Task: estimate the HSE06 result for defect complex of an oxygen vacancy and an added nitrogen atom near the a-HfO2/a-In2O3 heterointerface (2.0 Å into the a-HfO2 from interface 1) (remark: one site in one model; a lower state of another sort isn't counted; a lower structure may be missing; the passivant doesn't stay bonded at the defect; includes a wider rearrangement of the stack; not checked against measurements).
Answer: binding energy with respect to atomic N (positive = exothermic binding) at E_F = E_V of amorphous In2O3 7.93 eV and binding energy E_b referenced to an isolated N atom, positive for a bound state, for the Fermi level at the middle of the amorphous In2O3 band gap 4.87 eV

Q: What does DD-RSH-CAM give for the point defect W_La in rhombohedral lanthanum aluminium oxide (remark: spin-orbit coupling matters here, and is left out; less sure for a partly filled d or f shell; r2SCAN misplaces the host's 4f levels; the host's gap may be too wide)?
A: The (+/3+) thermodynamic transition level above the valence band edge is 3.07 eV, the (+/3+) thermodynamic transition level below the conduction band edge is 3.35 eV, the (0/+) thermodynamic transition level above the valence band edge is 4.48 eV, the (0/+) thermodynamic transition level below the conduction band edge is 1.94 eV, the (-/0) thermodynamic transition level above the valence band edge is 5.75 eV and the (-/0) thermodynamic transition level below the conduction band edge is 0.67 eV.

Q: What does PBEsol give for ferroelectric Pca21-phase ZrO2 with uncompensated V_O (3.12% of O sites) (pseudomorphic to the polar phase's (111) plane biaxially strained by -2%, adopting its own minimum-energy orientation, Zr32O62 cell) (remark: not checked against measurements)?
A: The smallest pseudocubic lattice constant is 5.015 Å, the intermediate pseudo-cubic cell parameter is 5.016 Å and the max(a_pc, b_pc, c_pc) is 5.204 Å.

Task: estimate the binary-encounter-Bethe (BEB) theory on G0W0 levels//ωB97X-D3(BJ) result for gaseous TiCl2(OEt) (name: dichloro(ethoxo)titanium) (remark: not checked against measurements).
Answer: rate coefficient for ionization by electron impact (Maxwell–Boltzmann distribution, k_BT_e = 2 eV) 3.4e-16 m³/s, rate coefficient for ionization by electron impact (Maxwell–Boltzmann distribution, k_BT_e = 3 eV) 3.2e-15 m³/s, rate coefficient for ionization by electron impact (Maxwell–Boltzmann distribution, k_BT_e = 5 eV) 2.2e-14 m³/s and rate coefficient for ionization by electron impact (Maxwell–Boltzmann distribution, k_BT_e = 10 eV) 1.2e-13 m³/s

Q: What does r2SCAN give for the 13 O atoms (those within 4 Å of the defect) at an O vacancy (charge 0; the missing O was bonded to 4 Zn; nearest metals Zn at 1.7 Å, Zn at 1.8 Å, Zn at 2.0 Å, Zn at 3.1 Å and Zn at 3.3 Å) in gallium zinc oxide (amorphous, 1 Ga per 2 Zn) (remark: not checked against measurements; a learned potential made the glass)?
A: The mean O 1s ΔBE (initial state, same atoms, defective minus defect-free) is -0.05 eV.

Task: estimate the RPBE//r2SCAN+rVV10 result for the reaction Cu* + 2 HCl(g) + PMe3(g) → Cu vacancy holding 2 H + CuCl2(PMe3)(g) at a top Cu atom (originally bonded to 3 O) on clean (111) surface of CuO (lateral cell area of 1.39 nm²) (remark: not checked against measurements; another spin state is close in energy; its electronic state is in doubt; r2SCAN+rVV10 distorts this crystal's cell).
Answer: energy change of the overall reaction per etched atom -2.04 eV

Q: What does B3LYP-D4/C-PCM give for the first transition state in the aqueous cleavage of the In-O bond of In(OH)2(H2O)-OSi(OH)3 (a cluster model of a silicate of In) by H3PO4 (3 further explicit waters, etchant at 1 mol/L, a path on which the metal first binds the new group; at this point: In-O forms)?
A: The In-O bond distance (bond to the leaving group) is 2.083 Å, the unsigned wavenumber of the imaginary mode is 66 cm⁻¹, the bond-forming In–O distance is 2.662 Å and the angle between the incoming and leaving groups at the reaction center is 84 degrees.

Task: estimate the r2SCAN+rVV10 result for a shorted capacitor of polar (Pca21) HfO2 (001) between Mo(110) electrodes (8 cation planes thick, bcc Mo strained to fit the film, abrupt single-domain model, polarization counted from cubic fluorite, with 1 O added for each outermost cation at its top interface, polarized toward the top interface, at the interface that the polarization points toward) (remark: not checked against measurements).
Answer: interface distance d from the film's terminal cations to the electrode's first atomic layer 2.73 Å, first-layer buckling of the electrode 0.54 Å, areal charge density σ of the nearer electrode half from Bader analysis 6.98 e/nm², avg. Bader charge, outermost film O -1.23 e and signed distance from the film's outermost cation plane to its outermost oxygen atom (outward positive) 1.30 Å